Ni4CuIn (F-43m) was studied in vdW-DF (remark: not the ground state; doubtful), where its electronic density of states near the Fermi level (within about 0.4 eV) equals 0.980 states/eV per atom.

A Hf dopant on a La site (next to 12 Ge) in La2IrGe3 (P6/mmm) (substitution level 1/8) was studied in DFT-r2SCAN, where its electronic density of states near the Fermi level (within about 0.4 eV) equals 0.385 states/eV per atom.